(EtCp)2Ni/N2H4 thermal ALD process for Ni on a Ni(111) surface, doses: 10 Pa for 2 s then 100 Pa for 10 s, with 5 s purges | a mean-field microkinetic model on r2SCAN+rVV10//rev-vdW-DF2 (worse than guessing on published processes) (remark: this model missed its lab check; the model has no sink for the precursor's carbon, so any that stays limits growth; saturation is unsure, as dense layers rebuild the surface; self-limited growth) | net Ni loading per cycle at T = 400 °C 1.8 atoms/nm²